Calculated properties

crystal	case	method	remark	result
a-SiO2/a-InGaZnO4 stack	O atom (bonded to 1 Sn at 1.92 Å and 2 In at 2.15 to 2.18 Å; bonded to the added Sn; 1.1 Å into the amorphous InGaZnO4 from the interface) at Sn on Ga's site with added H (charge +2; 3.1 Å into the amorphous InGaZnO4 from the interface) in a stack	r²SCAN ΔSCF on HSE06 geometries	atoms' shifts narrowly missed their lab check; one small model of the interface	core-level O 1s binding-energy shift (relative to the same atom without the defect) 0.97 eV
monoclinic HfO2(010) between Mo(110) electrodes	O atom (bonded to 4 Hf at 2.12 to 2.40 Å; 4.1 Å into the monoclinic HfO2(010) from the electrode's outer plane) in a stack	LAK ΔSCF on r²SCAN geometries	atoms' shifts narrowly missed their lab check; one small model of the interface; the shift's zero is unsure by a few tenths of an eV	core-level O 1s binding-energy shift (relative to the mean line 3 to 5.5 Å from the metal in the monoclinic HfO2(010)) -0.06 eV
amorphous In-Ga-Zn-O (In:Ga:Zn = 1:3:6)	O atom (neighbours Zn at 1.88 Å (which has 4 O), Zn at 1.97 Å (5 O), Zn at 2.01 Å (4 O), Ga at 2.15 Å (5 O); 3.74 Å from the defect) at interstitial H (charge -1; as H on metal; nearest metals Zn at 1.6 Å, Zn at 1.7 Å, Zn at 2.7 Å, Zn at 3.0 Å and Zn at 3.0 Å)	LAK ΔSCF on r²SCAN geometries	not checked against measurements; a learned potential made the glass; usually not the lowest form at this charge; without the cell's charged background, about 0.2 eV higher per unit of positive charge	core-level O 1s binding-energy shift (relative to its element's mean in the defect-free film) -0.57 eV
a-La2O3/a-SiO2 stack	O atom (bonded to 4 La at 2.31 to 2.61 Å; 6.1 Å into the amorphous La2O3 from the interface) in a stack	HSE06 ΔSCF	atoms' shifts narrowly missed their lab check; one small model of the interface	core-level O 1s binding-energy shift (relative to the mean line inside the amorphous La2O3) 0.24 eV
clean (0001) surface of ruthenium	O atom (bonded to 3 Ru of the surface) of the adsorbed product of the step OMe* → O* + CH3* (earlier: OMe is adsorbed alone), adsorption density 0.99 nm⁻²	r²SCAN ΔSCF on r²SCAN+rVV10 geometries	not checked against measurements; the product may have lower forms	core-level O 1s binding-energy shift (relative to O bonded to H and C in gaseous MeOH, after adding the adsorbate-free surface's work function) -3.71 eV; initial-state part of the O 1s shift (relative to O bonded to H and C in gaseous MeOH, after adding the adsorbate-free surface's work function) 2.01 eV; final-state (screening) part of the O 1s shift (relative to O bonded to H and C in gaseous MeOH, after adding the adsorbate-free surface's work function) -5.72 eV
amorphous SiO2 with 4.1 Si-CH3 groups/nm²	O atom (in CH2O2; bonded to C, and to Si of the surface) of reacted HCOOH (turned into C2H5O2 (with CH3 from the slab, on Si)), adsorption density 0.69 nm⁻²	r²SCAN ΔSCF on r²SCAN+rVV10 geometries	not checked against measurements; one small patch, and a learned potential made the glass; other products may be lower	core-level O 1s binding-energy shift (relative to O bonded to C in gaseous HCOOH) -1.48 eV; initial-state part of the O 1s shift (relative to O bonded to C in gaseous HCOOH) -0.06 eV; final-state (screening) part of the O 1s shift (relative to O bonded to C in gaseous HCOOH) -1.42 eV
amorphous In-Ga-Zn-O (In:Ga:Zn = 5:1:6)	O atom (neighbours Zn at 1.92 Å (which has 4 O), Zn at 1.99 Å (4 O), Zn at 2.13 Å (5 O), In at 2.18 Å (6 O)), melt-quench model no. 2, without defects	HSE06 ΔSCF on r²SCAN geometries	not checked against measurements; a learned potential made the glass	core-level O 1s binding-energy shift (relative to its element's mean in the defect-free film) 0.08 eV
amorphous InGaZnO4 quenched at 3 K/ps	O atom (of a hydroxyl; neighbours Zn at 1.94 Å (which has 5 O), In at 2.41 Å (5 O); H at 0.971 Å; 0.97 Å from the defect) at interstitial H (charge -1; as a hydroxyl; nearest metals Zn at 2.3 Å, Ga at 2.3 Å, In at 2.5 Å, Ga at 2.8 Å and In at 2.8 Å)	LAK ΔSCF on r²SCAN geometries	a learned potential made the glass; it may ionize in a larger cell; metals trap two of the electrons, and in HSE06 such forms are almost never as stable as charge +1; without the cell's charged background, about 0.2 eV higher per unit of positive charge	core-level O 1s binding-energy shift (relative to its element's mean in the defect-free film) 0.47 eV